Simulation summary

HSE12s+SOC run on AgNbTaS4, 2D form finished: mean density of states in a window of roughly ±0.4 eV centred on E_F = 0.325 states/eV per atom
HSE06 run on Ni8Zr3Mg (space group Cm), neutral antisite Mg on the Zr sublattice (next to 1 Mg, 12 Ni and 3 Zr), 36-atom host supercell finished: mean density of states in a window of roughly ±0.4 eV centred on E_F = 0.525 states/eV per atom
PBEsol run on CoFe7B4 (space group Amm2), neutral antisite Co on the Fe sublattice (site 5 of 5), 36-atom host supercell finished: mean density of states in a window of roughly ±0.4 eV centred on E_F = 0.871 states/eV per atom, spin polarization near the Fermi level = -10.92 %, total magnetization of the cell = 36.28 Bohr magnetons, maximum site-projected spin moment = 1.855 Bohr magnetons
PBEsol run on Ti3HfC3N (space group R3m) finished: mean density of states in a window of roughly ±0.4 eV centred on E_F = 0.198 states/eV per atom
r2SCAN run on ScFe2CP (space group Cmcm), neutral Fe-on-P antisite, 30-atom cell finished: mean density of states in a window of roughly ±0.4 eV centred on E_F = 0.564 states/eV per atom
PBEsol run on AuPd5Sr8 (space group I-4), substitutional Ag on the Pd site (site 1 of 2), 10% Ag substitution finished: mean density of states in a window of roughly ±0.4 eV centred on E_F = 0.491 states/eV per atom
HSE12 run on WNbSi3C5 (space group P3m1) finished: mean density of states in a window of roughly ±0.4 eV centred on E_F = 0.196 states/eV per atom
SG4 run on SnCuAg2S4 (space group I-4), substitutional As on the S site, 25% As substitution finished: mean density of states in a window of roughly ±0.4 eV centred on E_F = 0.519 states/eV per atom
r2SCAN run on Zn3La2Mg3 (space group R3m), substitutional Al on the Zn site (site 1 of 3), 1 in every 12 substituted finished: mean density of states in a window of roughly ±0.4 eV centred on E_F = 0.408 states/eV per atom
r2SCAN+rVV10 run on InSnSb (space group P3m1), Zn substituting for In, 1 in 9 finished: mean density of states in a window of roughly ±0.4 eV centred on E_F = 0.421 states/eV per atom
BEEF-vdW run on Ni4PdCo2Fe (space group P-4m2), neutral antisite Ni on the Fe sublattice, 32-atom host supercell finished: mean density of states in a window of roughly ±0.4 eV centred on E_F = 1.170 states/eV per atom, spin polarization near the Fermi level = -68.60 %, total magnetization of the cell = 33.68 Bohr magnetons, maximum site-projected spin moment = 2.726 Bohr magnetons
r2SCAN+rVV10 run on Ta2MoSe4Te2 (space group P3m1), neutral Ta vacancy (site 1 of 2), 36-atom cell (remark: doubtful: the cells may differ in a second way, such as a distortion that only some of them made, so their differences needn't come from the stated change) finished: mean density of states in a window of roughly ±0.4 eV centred on E_F = 0.515 states/eV per atom
PBEsol run on Pd2NiCo4Fe (space group Cm) finished: mean density of states in a window of roughly ±0.4 eV centred on E_F = 1.060 states/eV per atom, spin polarization near the Fermi level = -65.76 %, maximum site-projected spin moment = 2.753 Bohr magnetons, E_mix (ref. FeCo4Pd3 and FeCo4Ni3, both Pm) = 13.77 meV/atom
HSE06 run on FeCoSi (space group Pnma) finished: mean density of states in a window of roughly ±0.4 eV centred on E_F = 0.257 states/eV per atom, spin polarization near the Fermi level = -20.00 %, maximum site-projected spin moment = 3.017 Bohr magnetons
PBEsol run on WTaTi3C5 (space group R3m), neutral C vacancy (site 4 of 5), 40-atom host supercell finished: mean density of states in a window of roughly ±0.4 eV centred on E_F = 0.284 states/eV per atom
r2SCAN run on Mg5Ca2As3N2 (space group I4/mmm) finished: mean density of states in a window of roughly ±0.4 eV centred on E_F = 0.464 states/eV per atom